| crystal | symmetry | case | method | remark | result |
|---|---|---|---|---|---|
| HfSnSSe3 | P3m1 | Br substituting for Se (site 2 of 3), 8.33% Br | PBE+D3(BJ) | - | lattice constant a 3.736 Å; lattice constant c 12.09 Å; mean distance from the doped site to its 3 nearest neighbours 2.796 Å; change in volume per atom -0.108 % |
| trigonal ZnCdTe2(11-20) surface | P3m1, No. 156 | slab thickness = 8.8 Å | PBE0@PBE | - | ionization potential 6.24 eV |
| rhombohedral InAuAg3Y | R3m, No. 160 | - | PET-OMat-S (machine-learned potential) | - | volume 20.6 Å³ per atom |
| trigonal BiAlV(0001) surface | P3112, No. 151 | slab thickness = 12.1 Å | vdW-DF-cx | doubtful | net magnetic moment 0.16 μB per atom |
| Mg2AuZnSn2 | R3m | Pb substituting for Mg (4-fold site), 1 in 8 | GGA-PBEsol | - | lattice constant a 4.558 Å; lattice constant c 22.33 Å; mean distance from the doped site to its 4 nearest neighbours 2.858 Å; change in volume per atom 2.780 % |
| InGa2Sb2Bi | P3m1 | - | PET-OMAD-S (machine-learned potential) | - | volume 31.6 Å³ per atom |
| CuAu-type PtNi(110) surface | - | slab thickness = 9.6 Å | LDA (VWN) | - | density of states within about 0.2 eV of the Fermi level 1.770 states/eV per atom; spin polarisation near the Fermi level -48.92 %; largest spin moment on one atom 0.764 μB |
| rhombohedral Bi2Cu2BaO8 | R-3, No. 148 | - | GGA-PBE | - | volume 15.8 Å³ per atom |